DFT results

a freestanding rutile-type TiO2 (P42/mnm) nanosheet with (110) faces and a thickness of 6 cation layers (2 × 1 lateral supercell, no passivation, Al_Ti ×2 and V_O ×1 per 38 Å² cell, dopants in the outermost cation plane) was studied in one-shot HSE06 on r2SCAN+rVV10 orbitals and geometries (remark: not checked against measurements), where its solution energy (taking up corundum and giving off rutile TiO2) equals 0.829 eV per Al.
Within one-shot HSE06 on r2SCAN+rVV10 orbitals and geometries, a polar o-phase (Pca21) HfO2 (001) film with 6 layers of metal ions and vacuum on both sides (polar axis c, 1 by 2 cell, positive face plus 2 OH⁻, negative face plus 2 H⁺, Al for Hf (1) and F for O (1) per 52 Å² cell, middle-layer dopants) (remark: not checked against measurements; includes a rearrangement of a face) is found to have an energy of solution per Al ion, corundum and HF taken up, monoclinic HfO2 and H2O given off of -0.356 eV per Al.
Within r2SCAN on r2SCAN+rVV10 geometries, a freestanding (111)-oriented monoclinic ZrO2 (P21/c) thin film with a thickness of 6 cation layers (aluminum doping in the outermost cation plane, 2 Al in place of Zr plus 1 O vacancy per 49 Å², bare surfaces) (remark: not checked against measurements) is found to have an Al incorporation energy with corundum as the source and monoclinic ZrO2 as the sink of 0.643 eV per Al and a ΔE_vac(doped) − ΔE_vac(undoped) with ΔE_vac taken as dopant-side face minus far face of 0.28 eV.